{"compound": "C2GeV3", "space_group": "P63/mmc, #194", "method": "r²SCAN", "G [GPa]": 122, "E [GPa]": 304}
{"compound": "SrPd4P2 (strontium palladium phosphide)", "space_group": "P42/mnm, #136", "system": "(211) slab", "method": "r²SCAN", "WF [eV]": 3.90}